Formula & Symmetry & Functional & Result \\
\hline
PtGdGe & Pnma, no. 62 & r²SCAN & magnetic moment per atom 0.00 μ_B/atom \\
ordered Cd0.25Zn0.75Te & P-43m, no. 215 & r²SCAN+rVV10 & calculated E_g^dir 1.57 eV; calculated E_g^SOC 1.30 eV \\